## Cr2Pd5Pt [#139]
DFT (r2SCAN) results
remark: not the ground state
CrPt3–CrPd3 mixing energy (Pm-3m endmembers as reference): -8.843 meV per atom
ν_H: 0.332
longitudinal wave velocity of the polycrystalline aggregate: 4.694 km/s
v_t (polycrystal): 2.352 km/s
Debye temperature (elastic): 320.5 K

## Cr2Pd3Pt3 [#69]
r2SCAN-L results
remark: doubtful: it includes the strain energy of another functional's geometry
CrPt3–CrPd3 mixing energy (Pm-3m endmembers as reference): -17.38 meV per atom